DFT results

Within r²SCAN+rVV10, the reaction CH3* + H* → CH4(g) (recombinative desorption) at the two atoms of the upper terrace's last dimer (Si-CH3 and Si-H) on otherwise bare Si(001)-2×1 surface with rebonded SB-type steps (periodic surface cell, 4.73 nm²) (remark: the steps were kept buckled, though a level form with spins is lower in some methods) is found to have a d(C–H) at the TS (bond formed) of 1.37 Å, a TS bond length of the Si–C bond that is cleaved of 2.14 Å, a TS bond length of the Si–H bond that is cleaved of 2.02 Å and a lower bound on the imaginary vibrational wavenumber of the transition state of 1208 cm-1.
Within r²SCAN+rVV10, the reaction C5H5* → C5H4* + H* (ligand's decomposition on a metal; following CpH → C5H5* + H) on bare W(110) (1.13 nm² cell) is found to have a TS bond length of the C–H bond that is cleaved of 1.62 Å and a lower bound on the imaginary vibrational wavenumber of the transition state of 1207 cm-1.